[BEEF-vdW] Pt2Si in P-62m: mean density of states in a window of roughly ±0.2 eV centred on EF = 0.220 states/eV per atom